{"compound": "amorphous SiO2 with 4.1 OH/nm²", "system": "band of the bend of OH bonded to Si (mixed with the Si-O stretch of OH bonded to Si; the 2nd highest in wavenumber of 3 such; one mode per cell) at the reacting site before the step O-H* + (O)2Hf(NEtMe)2* → (O)3Hf(NEtMe)* + HNEtMe (earlier: Hf(NEtMe)4 binds at O-H and loses NEtMe as HNEtMe, then the grafted group loses NEtMe as HNEtMe to another O-H), in-plane cell area of 1.5 nm²", "method": "r2SCAN+rVV10", "remark": "one small patch, and a learned potential made the glass", "proportion of the band due to the named motion [%]": 56}